At the r2SCAN meta-GGA level, Gd2B3C2 (Cmmm) (+1.5% uniaxial strain along [001]) shows a volume of 13 Å³/atom.
According to r2SCAN meta-GGA, Co7Cu intermetallic (Imm2, No. 44) has a density of states within about 0.2 eV of the Fermi level of 0.635 states/eV per atom, a spin polarisation near the Fermi level of -59.11 % and a largest spin moment on one atom of 1.918 μB.